{"formula": "Zr13Zn2", "sg": "P-1", "case": "(001) surface", "xc": "r2SCAN", "workfunction [eV]": 3.6}
{"formula": "VNiAl", "sg": "P4mm", "xc": "r2SCAN", "D_calc [g cm⁻³]": 5.97, "formation energy with respect to competing phases [meV atom⁻¹]": 96, "atomisation energy per atom [eV per atom]": 4.67, "DOS at the Fermi level [per eV per atom]": 0.45}
{"formula": "CoAl2O4", "sg": "Fd-3m, no. 227", "expt.": "formation enthalpy -1948.9 kJ/mol (298 K)", "xc": "r2SCAN", "formation energy [eV per atom]": -2.7}
{"formula": "CuCdF4", "sg": "I4/mcm, no. 140", "xc": "r²SCAN+U (on a learned potential's structures, which DFT didn't relax again where its forces were small, with any size correction from that potential's own relaxations)", "migration barrier Em for 3D F diffusion by the vacancy mechanism [eV]": 0.739}
{"formula": "Pt3Te8", "sg": "R-3", "xc": "r²SCAN+rVV10", "surface energy γ of the lowest-energy face in its most stable termination [J/m^2]": 0.31, "work function of the most stable termination of the lowest-energy surface [eV]": 4.78}
{"formula": "TaNb2O7F", "sg": "Cmmm, no. 65", "xc": "HSE06", "computed electronic band gap [eV]": 3.3}
{"formula": "FeIn3Al8Sb12", "sg": "P1, no. 1", "xc": "r²SCAN+rVV10", "D_calc [g cm⁻³]": 4.75, "formation energy with respect to competing phases [meV atom⁻¹]": 63, "atomisation energy per atom [eV per atom]": 3.33}
{"formula": "LaCu7O12", "sg": "Im-3", "xc": "HSE06", "computed smallest direct gap [eV]": 1.96, "D_calc [g cm⁻³]": 6.69, "formation energy with respect to competing phases [meV atom⁻¹]": 203}
{"formula": "Cu2MgP2S6", "sg": "R3, no. 146", "xc": "HSE06+D3", "net magnetization [μ_B/atom]": 0.0}
{"formula": "Zr13Ni26Si26C", "sg": "I4/m, no. 87", "case": "spin-restricted", "xc": "r2SCAN", "cell volume per atom [A^3/atom]": 14}
{"formula": "ordered Ta0.5Nb0.5O2", "sg": "C2/m, no. 12", "xc": "HSE06", "computed electronic band gap [eV]": 0.9}
{"formula": "MnNb8Mo3O32", "sg": "P1, no. 1", "xc": "r2SCAN", "cell volume per atom [A^3/atom]": 14}
{"formula": "In2SbAs", "sg": "I-42d", "xc": "the study of doping limits (r²SCAN, against HSE06's band edges)", "depth of the n-type pinning level below the bottom of the conduction band [eV]": -1.12}
{"formula": "Y4AlSe3 (1 0 0) surface", "sg": "Pm-3m, no. 221", "xc": "r2SCAN", "γ_surf [J/m^2]": 0.7}
{"formula": "Li8Fe4O11", "sg": "P1, no. 1", "xc": "r2SCAN", "shear modulus G [GPa]": 61, "Young modulus [GPa]": 151}
{"formula": "Sc4HfN5", "sg": "Immm, no. 71", "xc": "RPBE", "DFT-RPBE adsorption energy E_ads of N [eV]": 1.09}